DFT results

[r2SCAN] Zr₂TiNbN₄ (P4mm): lattice constant a = 3.162 Å, lattice constant c = 8.937 Å
[r2SCAN] ZrTaV₂Ge₂ (P4mm): lattice constant a = 3.643 Å, lattice constant c = 7.207 Å
[r2SCAN] Cu2CdGeS4 (I-42m): lattice constant a = 5.498 Å, lattice constant c = 10.47 Å, density = 4.620 g/cm³, mean distance to the nearest neighbour = 2.300 Å, shortest distance between two atoms = 2.250 Å; vs observed: Cu2CdGeS4 (orthorhombic, Pmn21): density = 4.6 g/cm³ (calculated from X-ray cell)
[PBEsol] CoFeNiO₄ (Imma) (remark: doubtful): lattice constant a = 5.673 Å, lattice constant b = 5.717 Å, lattice constant c = 8.123 Å
[r2SCAN] Sr₃Sn₂O₇ (Cmcm), As substituting for O (site 1 of 4), 1 out of 28: lattice constant a = 20.89 Å, lattice constant b = 5.879 Å, lattice constant c = 5.759 Å, mean distance from the doped site to its 2 nearest neighbours = 2.456 Å, change in volume per atom = 3.781 %
[r2SCAN] InGaAsSb (P2221): lattice constant a = 6.113 Å, lattice constant b = 6.156 Å, lattice constant c = 6.098 Å
[r2SCAN+rVV10] ScGeSb₃Te₇ (P3m1), Bi substituting for Te (site 6 of 7), 1 out of 28: lattice constant a = 4.226 Å, lattice constant c = 24.00 Å, mean distance from the doped site to its 6 nearest neighbours = 3.135 Å, change in volume per atom = -0.837 %
[r2SCAN] ordered Sn₀.₃Ge₀.₃Si₀.₄ (Cm), As substituting for Ge (next to 1 Ge, 1 Si and 2 Sn), 1 out of 9: lattice constant a = 13.69 Å, lattice constant b = 4.149 Å, lattice constant c = 10.10 Å, mean distance from the doped site to its 4 nearest neighbours = 2.575 Å, change in volume per atom = 0.254 %
[r2SCAN] ZnTa2O6 (P42/mnm), Bi substituting for Ta, 1 in 8: lattice constant a = 4.754 Å, lattice constant c = 9.261 Å, mean distance from the doped site to its 6 nearest neighbours = 2.087 Å, change in volume per atom = 1.416 %
[r2SCAN] YScPd (P31m), In substituting for Sc, 1 out of 9: lattice constant a = 7.100 Å, lattice constant c = 4.729 Å, mean distance from the doped site to its 12 nearest neighbours = 3.175 Å, change in volume per atom = -0.734 %
[HSE06] K2LiGaF6 (Fm-3m), Ag substituting for K, 1 in 6: lattice constant a = 7.976 Å, mean distance from the doped site to its 12 nearest neighbours = 2.802 Å, change in volume per atom = -1.060 %
[r2SCAN] Co₃Sn₂ (C2/m), Cd substituting for Sn (6-fold site), 1 out of 12: lattice constant a = 9.145 Å, lattice constant b = 5.282 Å, lattice constant c = 7.181 Å, mean distance from the doped site to its 6 nearest neighbours = 2.717 Å, change in volume per atom = -0.465 %